Calculated properties

| Crystal | Symmetry | Case | Method | Remark | Result | experiment |
|---|---|---|---|---|---|---|
| PdTe₂Br₆ | P-1 | at 6 gigapascals | rVV10 | - | maximum first-shell Te–neighbour separation r_max 2.594 Å; volume change -18.02 % | - |
| Zr₄TaN₄ | I4/m | - | PET-OMat-S (machine-learned potential) | - | K_0 218 GPa | - |
| GeSe | F-43m | - | PET-MAD-S 1.6 (machine-learned potential) | doubtful: it includes the strain energy of another functional's geometry | formation energy from the elements 0.11 eV atom⁻¹ | GeSe (Pnma): formation enthalpy = -50.3 kJ/mol (298.15 K) |
| hexagonal VB₂ | - | biaxially strained by -0.8% in the (0001) plane | DFT-r2SCAN | - | strain component in the direction normal to (0001) 0.391 % | - |